DFT results

We ran TASK on oxygen vacancy near the a-Al2O3/a-InGa3Zn2O8 interface (layer: amorphous InGa3Zn2O8, distance from interface 1: 2.6 Å, bonded atoms: 1 Ga + 2 Zn) (remark: one site in one model; a metastable level in HSE06; the same calculation in HSE06 missed its lab check) and found that its (+1/0) charge transition level above the VBM of amorphous InGa3Zn2O8 is 1.06 eV.